* tetragonal HgZnCuBSe<sub>4</sub> (I-4, No. 82): DFT-HSE06 volume 21.1 Å³ per atom
* orthorhombic HgBr<sub>2</sub> (Cmc2<sub>1</sub>, No. 36), at 4.5 gigapascals: GW (G0W0 from PBE) theoretical smallest direct gap 2.427 eV; vs experimental value: HgBr2 (Cmc21) at ambient pressure: band gap = 3.5 eV
* tetragonal GaCu<sub>2</sub>AuS<sub>4</sub> (I-42m, No. 121): DFT-HSE06 density of states within about 0.2 eV of the Fermi level 0.514 states/eV per atom
* trigonal Mn<sub>2</sub>PbF<sub>6</sub> (P-31m, No. 162), in the ferromagnetic phase: DFT (LDA) largest spin moment on one atom 4.249 μB
* Ta4ReTe10 (Cm): r²SCAN+rVV10 density of states within about 0.4 eV of the Fermi level 0.464 states/eV per atom
* monoclinic Sn<sub>2</sub>Pb<sub>4</sub>ZnMgSe<sub>4</sub>S<sub>4</sub> (Pm, No. 6), at 4 gigapascals: DFT-HSE06 (remark: doubtful: the k-points may have missed a band edge, or a crossing of bands) theoretical smallest direct gap 1.086 eV
* hexagonal CoB (P-6m2, No. 187), using the RuB cell parameters: DFT-r2SCAN magnetic moment 0.51 μB per atom
* rhombohedral Al<sub>5</sub>Ag<sub>9</sub>Si (R3, No. 146): r²SCAN+rVV10 density of states within about 0.4 eV of the Fermi level 0.212 states/eV per atom